First-principles data

We ran PBEsol on the Hg_Zn defect in Ca₅Zn₂Al in Fmmm (substitution level 1/8) and found that its ΔE_sub is -0.8 eV.
When Ti₂Co₃Ir₂Pt in C2/m is calculated with SOGGA, the DOS within ~0.4 eV of E_F is 1.029 states/eV per atom, the shear modulus (VRH average) is 162.5 GPa, the Hill Young's modulus E_H is 408.5 GPa, the VRH Poisson's ratio is 0.257, the v_L (polycrystal) is 5.976 km/s and the S-wave velocity of the polycrystalline material is 3.419 km/s.
We ran LDA on the Cu_Ge× defect (site 1 of 2) in Ba₂CuGe₃ in Fmmm (24-site supercell) and found that its DOS within ~0.4 eV of E_F is 0.487 states/eV per atom.
When the (110) facet of Au₂AgZn in P4/mmm (film 6.3 angstroms in thickness) is calculated with HSE12s, the theoretical VBM–CBM gap is 0.0 eV.
We ran PBEsol on the (010) facet of V₉Ir in C2/m (film 4.2 angstroms in thickness) and found that its surface energy σ is 2.9 J/m^2.
When the In_Si defect (site 2 of 2) in Hf₃Si₃N₈ in C2 (substitution level 1/6) is calculated with LDA, the total spin moment per cell is 1 μ_B and the largest single-site spin moment (m_max) is 0.208 μ_B.
We ran r2SCAN on the (100) facet of Y₅SiSe₄ in I4/m (film 4.5 angstroms in thickness) and found that its work function is 2.8 eV.
When PdTl₂F₆ in P-3m1 is calculated with SevenNet-l3i5 (machine-learned potential) (remark: without LO-TO splitting), the ω_max(Γ) is 533 cm-1.
We ran PBEsol on a neutral Ni vacancy (site 3 of 3) in CoPt6Ni5 in P4/mmm (48-atom cell) and found that its DOS within ~0.4 eV of E_F is 1.434 states/eV per atom, its spin polarization around the Fermi energy is -39.58 %, its total spin moment per cell is 29.76 μ_B and its largest single-site spin moment (m_max) is 1.988 μ_B.
We ran PBEsol on the I_S defect (8-fold site) in CeS₂ in P4/nmm (substitution level 1/16) and found that its cell length a is 4.057 angstrom, its c lattice constant is 7.609 angstrom, its mean dopant-site bond length (CN = 8) is 2.978 angstrom and its volumetric strain based on volume per atom is 3.613 %.
When Hf₃Pt₂Ag₃ in P-62m is calculated with HSE06, the V/N is 19 Å³ per atom.
We ran PBEsol on the (100) facet of Ba₅Mg in C2/m (film 13.6 angstroms in thickness) and found that its DOS within ~0.2 eV of E_F is 1.642 states/eV per atom.
We ran r2SCAN on the Heᵢ× defect in Nb₂Ni₂GeSi in P4mm (24-site supercell) and found that its maximum displacement of a host atom from its unrelaxed position is 0.132 angstrom.
We ran r2SCAN on the Sb_As defect in La₂AsSe in Pmmn (substitution level 1/8) and found that its ΔE_sub is 1.0 eV.
We ran PBEsol on the (001) facet of IrSiTe in P2₁/c (film 8.7 angstroms in thickness) and found that its surface energy σ is 1.2 J/m^2.
When the (11-20) facet of InAl₃PAs₃ in R3m (film 10.1 angstroms in thickness) is calculated with PBEsol, the surface energy σ is 0.8 J/m^2.
We ran PET-OMat-S (machine-learned potential) on the (010) facet of Cs₅H₄Br in C2/m (film 9.1 angstroms in thickness) and found that its surface energy σ is 0.2 J/m^2.
When the Vac_Sn× defect (site 3 of 3) in PbSnS₂ in C2/m (48-atom cell, μ_i = μ_i(pure element)) is calculated with SCAN (remark: doubtful: it includes the strain energy of another functional's geometry), the formation energy E_f is 0.6 eV.
We ran SOGGA on UCrC₂ in Pnma and found that its DOS within ~0.4 eV of E_F is 1.017 states/eV per atom.
We ran HISS on the (11-20) facet of Ta₄SnC₂As in P-6m2 (film 8.1 angstroms in thickness) and found that its theoretical VBM–CBM gap is 0.0 eV.
When V₄W₄Sn in Imm2 is calculated with PET-OMAD-S (machine-learned potential), the S-wave velocity of the polycrystalline material is 2.387 km/s and the Debye temperature from elastic wave velocities is 323.8 K.
When the (0001) surface of Mg3Bi2 in R-3c (14.3 Å film) is calculated with PBEsol, the surface energy σ is 0.4 J/m^2.
We ran MACE-MPA-0 (machine-learned potential) on RhCu₄Ag₄ in I4/mmm and found that its bulk modulus B_0 is 114 GPa.
We ran r2SCAN on Co₇Ni in Fm-3m and found that its cell length a is 7.007 angstrom.